Computed values

Formula, Theory, Remark, Rate per path of hopping in the easiest direction (25 °C) [s⁻¹], Rate per path of hopping in the easiest direction (100 °C) [s⁻¹], Rate per path of hopping in the easiest direction (250 °C) [s⁻¹], Rate per path of hopping in the easiest direction (400 °C) [s⁻¹]
magnesium adatom on platinum (100), transition-state theory on RPBE with r²SCAN+rVV10's prefactor, the same calculation in r2SCAN+rVV10 missed its lab check on barriers, 2.4, 730, 500000, 1.8e+07